Calculations on one Ne atom in amorphous LaAlO3 (at one cell's bottleneck, in a ring of 1 Al, 3 La and 4 O atoms, centred 1.68 Å from the nearest atom of the undisturbed glass, closest contact Ne to O 2.40 Å, at the transition state) with r2SCAN+rVV10 (remark: a learned potential made the glass; bonds of the glass change) yield a Bader charge of Ne of -0.06 e, a largest displacement of an atom of the glass of 1.00 Å, a strain energy of the glass of 0.90 eV and a strain energy that stays once the gas is removed of 0.08 eV.